compound & case & method & remark & base-10 logarithm of the barrier-crossing rate constant in s⁻¹ at 400 °C & base-10 logarithm of the barrier-crossing rate constant in s⁻¹ at 550 °C & base-10 logarithm of the barrier-crossing rate constant in s⁻¹ at 700 °C \\
\hline
clean GaAs (110) & reaction Sn (adatom) + Ga (top layer) → Sn (top layer) + Ga (adatom) (an adatom's exchange into the top layer), A = 1.35 nm² per surface cell & transition-state theory on HSE06-D3(BJ)//r2SCAN+rVV10 & not checked against measurements & 3.8 & 5.5 & 6.6 \\